{"formula": "zinc blende cadmium(II) sulfide", "xc": "PBEsol+D3(BJ)", "Hill-averaged Poisson ratio": 0.387, "longitudinal acoustic velocity (polycrystalline average) [km/s]": 4.242, "isotropic aggregate V_S [km/s]": 1.820, "elastic-constant Debye temperature T_D [K]": 211.2, "experiment": "CdS (hexagonal, P63mc): Poisson's ratio = 0.38 (293 K, polycrystal average from single-crystal data); CdS (hexagonal, point group 6mm, P63mc): transverse speed of sound = 1800 m/s, or 1.8 km/s (single crystal, shear mode); CdS (wurtzite, P63mc): longitudinal speed of sound = 4.24 km/s, Debye temperature = 215 K (calorimetric, low-temperature limit)"}
{"formula": "N8 Nb4 Ta3 V1", "sg": "Cm, No. 8", "xc": "DFT-PBEsol", "electronic density of states near the Fermi level (within about 0.4 eV) [states/eV per atom]": 0.125}